First-principles data

| Formula | Space group | Case | Theory | Remark | Result |
|---|---|---|---|---|---|
| NbNi4 | Imma | (001) surface, 18.3 Å film | LDA | - | work function 5.12 eV |
| In7P4As3 | Cm | - | PBEsol | - | computed gap between filled and empty levels 0.113 eV |
| (100) AlAu2Ba6 surface | #69 | 5.7-Å-thick slab | LDA | doubtful: it includes the strain energy of another functional's geometry | surface energy 0.65 J/m2 |
| AlAs2In2P | #1 | Zn-for-Al substitution (Zn_Al) (next to 4 As), site fraction 1/4 | r2SCAN | - | lattice constant a 4.148 Å; lattice constant b 7.203 Å; lattice constant c 11.05 Å; mean distance from the doped site to its 4 nearest neighbours 2.455 Å; change in volume per atom -0.195 % |
| (110) CaGa3Ru2 surface | #63 | 6.0-Å-thick slab | PBEsol+DMFT | - | largest lasting moment of a d shell in the paramagnet 0.141 μB; largest instantaneous moment of a d shell 1.468 μB; mass enhancement of the quasiparticles 1.182 |
| (010) Ba2GeO2S2 surface | #11 | 15.3-Å-thick slab | HSE06 | - | computed smallest direct gap 4.289 eV |
| Mo2S7Ta2Te | #156 | neutral missing Mo atom (v_Mo) (site 1 of 2), 36-atom cell, chemical potentials of the pure elements | vdW-DF2 | doubtful: it includes the strain energy of another functional's geometry | formation energy 5.00 eV |
| HfTe5 | #63 | W-for-Hf substitution (W_Hf), site fraction 1/6 | r2SCAN | doubtful: the moment doesn't fit the electron count, so bands are partly filled on this k-mesh | net spin moment of the cell 1.25 μB; largest spin moment on one atom 0.835 μB |